DFT results

According to RPBE, the Σ9 (114)[1-10] symmetric tilt grain boundary in bcc W (pulled perpendicular to the grain boundary at fixed cross-section and 0 K, 34-site bicrystal cell, 4.5 Å across at minimum, grains 13 Å thick, energy cutoff of 450 eV) (remark: not checked against measurements; usually a few % past an instability) has an ideal tensile strength (the highest normal stress) of 31.2 GPa. At the RPBE//rev-vdW-DF2 level, HCHO on Ni-terminated delta-Ni₂Si(100) (axes b < a < c) (remark: the same calculation in rev-vdW-DF2 missed its lab check on binding energies) shows a harmonic free energy of adsorption at 10 Pa (200 °C) of 0.82 eV, a harmonic free energy of adsorption at 10 Pa (300 °C) of 1.07 eV and a harmonic free energy of adsorption at 10 Pa (400 °C) of 1.32 eV.